Simulation summary

According to HSE06-D3(BJ)//r²SCAN+rVV10, the etch step (*O)2Si(OH)2 + H2O(g) → (*O)Si(OH)3 + *OH (H2O breaking the Si-O back bond; once the site has reacted with 1 H2O) on amorphous SiO2 with 1.4 free OH per nm² (at the Si that starts bonded to O at 1.61, O at 1.62, O at 1.63 and O at 1.63 Å, whose 1.63 Å bond breaks, 1.45 nm² cell) (remark: one patch of a glass that a learned potential made; one site of one small amorphous model; the surface is metastable, as it has a lower form) has a calculated initial thin-slab band gap including surface states of 6.86 eV, an energy of the highest occupied state of the initial slab, referenced to vacuum of -8.57 eV, a lowest unoccupied orbital energy of the initial slab on the absolute vacuum scale of -1.71 eV, a calculated gap between the highest occupied and lowest unoccupied levels of the thin slab at the TS, including surface states of 6.79 eV and a calculated Eg of the thin slab with adsorbed products, surface states included of 7.03 eV.